{"formula": "TaF/ε-TaN(10-11) (N-terminated surface)", "xc": "optB88-vdW//rev-vdW-DF2", "remark": "the same calculation in rev-vdW-DF2 missed its lab check", "formation energy (reference species: Ta(s), HF(g), H2(g)) [eV]": -1.55}
{"formula": "dried amorphous SiO2, with strained, exposed Si and 1.4 free OH per nm²", "case": "Hf atom (bonded to 4 O, and to O of the surface) of intact adsorbed Hf(OMe)4, coverage 0.69 per nm²", "xc": "r2SCAN+rVV10", "remark": "one small patch, and a learned potential made the glass; the surface is metastable, as it has a lower form; at best metastable, as a reacted form is lower", "shortest Hf–O bond [angstrom]": 1.90, "Hf-O bond length (max) [angstrom]": 2.14, "bond length between adsorbate Hf and surface O [angstrom]": 2.07, "vertical offset Δz from the highest non-H atom of the pre-adsorption surface [angstrom]": 1.3}
{"formula": "freestanding (100)-oriented rutile TiO2 (P42/mnm) film 6 cation layers thick", "case": "2×2 lateral supercell (A = 54 Å²), top and bottom surfaces each carrying 1 NH3", "xc": "one-shot HSE06 on r2SCAN+rVV10 orbitals and geometries", "remark": "not checked against measurements; these methods wrongly put other TiO2 phases below rutile", "total energy referenced to the bulk P42/mnm rutile phase and isolated NH3 molecules (T = 0 K) [meV per cation]": 120.2}
{"formula": "(-111)-oriented monoclinic HfO2 after surface hydroxylation (2.3 × 10¹⁴ terminal and 2.3 × 10¹⁴ bridging OH groups/cm²)", "case": "O atom (bonded to C, and to Hf of the surface) of intact adsorbed acetone, θ = 0.76 nm⁻²", "xc": "r2SCAN ΔSCF on r2SCAN+rVV10 geometries", "remark": "not checked against measurements; a bond of the surface opens", "core-level O 1s binding-energy shift (relative to O bonded to C in gaseous acetone) [eV]": -1.76, "initial-state part of the O 1s shift (relative to O bonded to C in gaseous acetone) [eV]": 0.09, "final-state (screening) part of the O 1s shift (relative to O bonded to C in gaseous acetone) [eV]": -1.85}